Simulation summary

According to r²SCAN+rVV10, a regular silicon-silicon bond near the interface of SiO2 with (001) silicon (structural model 3) (1.6 Å into the Si from interface 1, total charge 0, reaction: Si-Si + HCl → Si-Cl + H-Si) (remark: one path at one site in one model; not checked against measurements) has a reaction energy (negative = exothermic) of 0.48 eV. At the HSE06 level, an O-vacancy defect near the La-doped HfO2/SiO2/Si(001) interfaces (1.8 Å into the amorphous HfO2 from interface 2, the first interface of SiO2 with HfO2, total charge 0, reaction: among the atoms of the O vacancy + H2, a step that breaks La-H, Hf-H and Hf-H and forms La-H, Hf-H and Hf-H) (remark: one path at one site in one model; not checked against measurements) shows a reaction energy (negative = exothermic) of 0.00 eV. At the HISS level, a regular C-C bond near the interface of SiO2 on the polar faces of 4H-SiC (model 4) (1.1 Å into the 4H-SiC from interface 1, the Si face, (0001), of 4H-SiC against SiO2, total charge 0, reaction: C-C + H2S → C-SH + H-C) (remark: one path at one site in one model; an end point may not be fully relaxed; the path dips below its end; not checked against measurements) shows a reaction energy (negative = exothermic) of 1.31 eV. According to RPBE, regular Hf–O bond, near-interface, HfO2 on Si(001) (1.7 Å into the amorphous HfO2 from interface 1, the upper (001) face of Si against HfO2, total charge 0, reaction: among the atoms of Hf-O + HF, a step that breaks Si-O, O-Hf, O-H and Hf-F and forms Si-F, O-H and O-Hf) (remark: one path at one site in one model; an end point may not be fully relaxed; not checked against measurements) has a reaction energy (negative = exothermic) of 1.40 eV. At the HSE06 level, a regular Al-O bond near the interface of Al2O3 on As-terminated In0.5Ga0.5As(001) (1.0 Å into the amorphous Al2O3 from interface 1, the upper As-terminated (001) face of In0.5Ga0.5As against Al2O3, total charge 0, reaction: Al-O + HCl → Al-Cl + H-O) (remark: one path at one site in one model; the bonds that change differ from those named; an end point may not be fully relaxed; the path dips below its start; not checked against measurements) shows a reaction energy (negative = exothermic) of -0.52 eV. At the r²SCAN+rVV10 level, a Ge•(Si₂Ge) dangling bond near the relaxed Si0.5Ge0.5(001)/SiO2 boundary (1.4 Å into the Si0.5Ge0.5 from interface 1, total charge 0, reaction: Ge• + H2O → Ge-OH + H) (remark: one path at one site in one model; the released atom ends up bonded, not free; not checked against measurements) shows a reaction energy (negative = exothermic) of 0.73 eV. According to HISS, an O vacancy near the interface of amorphous SiO2 on monolayer MoS2 (4.5 Å into the amorphous SiO2 from interface 1, total charge 0, reaction: Si-Si + H2O → Si-OH + H-Si) (remark: one path at one site in one model; may include a change elsewhere in the stack; the reactants have a lower arrangement; the products have a lower arrangement; not checked against measurements) has a reaction energy (negative = exothermic) of -0.74 eV. At the HSE06 level, a Ga dangling bond (backed by three N) near the interface of SiO2 on the polar faces of Al0.25Ga0.75N (0.6 Å into the Al0.25Ga0.75N from interface 1, the metal face, (0001), of Al0.25Ga0.75N against SiO2, total charge 0, reaction: among the atoms of Ga-H + HCl, a step that breaks Ga-O, Ga-H and Cl-H and forms Al-Cl and H-H) (remark: one path at one site in one model; an end point may not be fully relaxed; may include a change elsewhere in the stack; the path dips below its end; not checked against measurements) shows a reaction energy (negative = exothermic) of -1.30 eV. According to HSE06+D3(BJ), an O vacancy near the interface of amorphous HfO2 on monolayer MoS2 (3.1 Å into the amorphous HfO2 from interface 1, total charge +2, reaction: among the atoms of H in the O vacancy + H on a nearby anion, a step that breaks O-H and forms Hf-H, O-H and O-H) (remark: one path at one site in one model; not checked against measurements) has a reaction energy (negative = exothermic) of 0.31 eV.